Simulation summary

Task: estimate the DFT (r2SCAN) result for a Zn atom (neighbours O at 1.94, 1.97, 2.01 and 2.03 Å; nearest metal Zn at 2.81 Å) in amorphous Ga-Zn oxide (Ga:Zn = 1:5) (defect-free, quenched sample 5) (remark: not checked against measurements; a learned potential made the glass).
Answer: initial-state Zn 1s core-level binding energy shift relative to the Zn average in the defect-free film 0.16 eV

Q: What does DFT (r2SCAN) give for a Zn atom (bonded to 4 O; 1.51 Å from the defect) at an O vacancy (charge +2; the missing O was bonded to 4 Zn; nearest metals Zn at 1.5 Å, Zn at 1.9 Å, Zn at 2.8 Å, Zn at 2.9 Å and Zn at 3.0 Å) in a-InZnO (In:Zn = 1:3) (remark: not checked against measurements; a learned potential made the glass; includes a lasting rearrangement of the glass; without the cell's charged background, about 0.2 eV higher per unit of positive charge; with the core hole its sign may differ)?
A: The initial-state Zn 1s core-level binding energy shift relative to the Zn average in the defect-free film is 0.55 eV and the change in the atom's initial-state Zn 1s binding energy on introducing the defect is 0.44 eV.

Q: What does DFT (r2SCAN) give for a Zn atom (bonded to 4 O; 3.12 Å from the defect) at an O vacancy holding one H (charge -1; as H on metal; the missing O was bonded to 2 In, 1 Ga and 1 Zn; nearest metals In at 2.0 Å, In at 2.2 Å, Zn at 2.5 Å, Ga at 3.0 Å and Zn at 3.1 Å) in a-InGaZnO (In:Ga:Zn = 2:1:3) (remark: not checked against measurements; a learned potential made the glass; metals trap two of the electrons, and in HSE06 such forms are almost never as stable as charge +1; without the cell's charged background, about 0.2 eV higher per unit of positive charge; with the core hole its sign may differ)?
A: The initial-state Zn 1s core-level binding energy shift relative to the Zn average in the defect-free film is 0.48 eV and the change in the atom's initial-state Zn 1s binding energy on introducing the defect is 0.02 eV.

Q: What does DFT (r2SCAN) give for a Zn atom (bonded to 4 O; 2.78 Å from the defect) at interstitial H (charge -1; as a hydroxyl; nearest metals Ga at 2.5 Å, Zn at 2.6 Å, Ga at 2.7 Å, Zn at 2.8 Å and Ga at 3.0 Å) in amorphous Ga-Zn oxide (Ga:Zn = 5:1) (remark: not checked against measurements; a learned potential made the glass; metals trap two of the electrons; without the cell's charged background, about 0.2 eV higher per unit of positive charge; with the core hole its sign may differ)?
A: The initial-state Zn 1s core-level binding energy shift relative to the Zn average in the defect-free film is 0.41 eV and the change in the atom's initial-state Zn 1s binding energy on introducing the defect is 0.03 eV.

Task: estimate the DFT (r2SCAN) result for a Zn atom (bonded to 4 O; 3.72 Å from the defect) at an O vacancy (charge +2; the missing O was bonded to 3 Ga; nearest metals Ga at 2.7 Å, Ga at 2.7 Å, Ga at 3.3 Å, Zn at 3.3 Å and Ga at 3.3 Å) in a-GaZnO (Ga:Zn = 2:1) (remark: not checked against measurements; a learned potential made the glass; without the cell's charged background, about 0.2 eV higher per unit of positive charge; with the core hole its sign may differ).
Answer: initial-state Zn 1s core-level binding energy shift relative to the Zn average in the defect-free film -0.41 eV and change in the atom's initial-state Zn 1s binding energy on introducing the defect -0.14 eV

Q: What does DFT (r2SCAN) give for a Zn atom (bonded to 3 O; to 4 O without the defect; 1.56 Å from the defect) at an O vacancy (charge 0; the missing O was bonded to 4 Zn; nearest metals Zn at 1.6 Å, Zn at 1.7 Å, Zn at 1.8 Å, Zn at 2.4 Å and Zn at 3.4 Å) in amorphous In-Zn oxide (In:Zn = 1:2) (remark: not checked against measurements; a learned potential made the glass; with the core hole its sign may differ)?
A: The initial-state Zn 1s core-level binding energy shift relative to the Zn average in the defect-free film is 0.89 eV and the change in the atom's initial-state Zn 1s binding energy on introducing the defect is 0.82 eV.

Q: What does DFT (r2SCAN) give for a Zn atom (bonded to 4 O; 3.43 Å from the defect) at an O vacancy (charge 0; the missing O was bonded to 3 Ga; nearest metals Ga at 1.4 Å, Ga at 1.7 Å, Ga at 2.4 Å, Zn at 3.4 Å and Zn at 3.7 Å) in a-GaZnO (Ga:Zn = 1:2) (remark: not checked against measurements; a learned potential made the glass; includes a lasting rearrangement of the glass; with the core hole its sign may differ)?
A: The initial-state Zn 1s core-level binding energy shift relative to the Zn average in the defect-free film is -0.09 eV and the change in the atom's initial-state Zn 1s binding energy on introducing the defect is -0.34 eV.

Q: What does DFT (r2SCAN) give for a Zn atom (bonded to 4 O; 3.87 Å from the defect) at interstitial H (charge -1; as a hydroxyl; nearest metals Zn at 2.5 Å, Zn at 2.5 Å, Zn at 2.6 Å, Zn at 2.7 Å and In at 2.9 Å) in a-InZnO (In:Zn = 1:5) (remark: not checked against measurements; a learned potential made the glass; it may ionize in a larger cell; metals trap two of the electrons, and in HSE06 such forms are almost never as stable as charge +1; includes a lasting rearrangement of the glass; without the cell's charged background, about 0.2 eV higher per unit of positive charge; with the core hole its sign may differ)?
A: The initial-state Zn 1s core-level binding energy shift relative to the Zn average in the defect-free film is 0.13 eV and the change in the atom's initial-state Zn 1s binding energy on introducing the defect is 0.02 eV.

Task: estimate the DFT (r2SCAN) result for a Zn atom (bonded to 5 O; 3.95 Å from the defect) at an O vacancy holding one H (charge -1; as H on metal; the missing O was bonded to 1 In, 1 Ga and 2 Zn; nearest metals Ga at 1.5 Å, Zn at 1.9 Å, In at 2.0 Å, Zn at 2.7 Å and Zn at 2.8 Å) in a-InGaZnO (In:Ga:Zn = 5:1:6) (remark: not checked against measurements; a learned potential made the glass; it may ionize in a larger cell; metals trap two of the electrons, and in HSE06 such forms are almost never as stable as charge +1; without the cell's charged background, about 0.2 eV higher per unit of positive charge; with the core hole its sign may differ).
Answer: initial-state Zn 1s core-level binding energy shift relative to the Zn average in the defect-free film 0.25 eV and change in the atom's initial-state Zn 1s binding energy on introducing the defect -0.05 eV

Q: What does DFT (r2SCAN) give for a Zn atom (bonded to 4 O; 3.11 Å from the defect) at an O vacancy (charge +2; the missing O was bonded to 2 Ga and 1 Zn; nearest metals Zn at 1.5 Å, Ga at 2.1 Å, Ga at 2.9 Å, Zn at 3.1 Å and Ga at 3.3 Å) in a-GaZnO (Ga:Zn = 1:1) (remark: not checked against measurements; a learned potential made the glass; includes a lasting rearrangement of the glass; without the cell's charged background, about 0.2 eV higher per unit of positive charge; with the core hole its sign may differ)?
A: The initial-state Zn 1s core-level binding energy shift relative to the Zn average in the defect-free film is -0.43 eV and the change in the atom's initial-state Zn 1s binding energy on introducing the defect is 0.19 eV.